DFT results

CuSn2 (Fm-3m, no. 225) by vdW-DF-cx (remark: doubtful) -> N(E) within ~0.2 eV of E_F 0.505 states/eV per atom, average Fermi velocity 10.76 10⁵ m/s
V9Ti2Re (Cmmm), +3% biaxial strain in the (010) plane, other dimensions held by PET-OMat-S (machine-learned potential) -> lowest optical-branch frequency at the BZ center (negative for an imaginary mode) 115.6 cm-1
Zr3WSi2 (Fmm2, no. 42) by r2SCAN+SOC -> N(E) within ~0.2 eV of E_F 0.570 states/eV per atom
KrCl2 (P42/mnm) by BEEF-vdW -> computed minimum direct band gap 2.996 eV